With HISS, we obtain for a Ge dangling bond (backed by two Si and one Ge) with P in place of the Ge near the interface of SiO2 on relaxed Si0.5Ge0.5(001) (depth in Si0.5Ge0.5 = 0.9 Å, relative to interface 1) (remark: one site in one model; shallow levels aren't counted) a stable charge state for EF from EV to EC in Si0.5Ge0.5 of 0.00 e.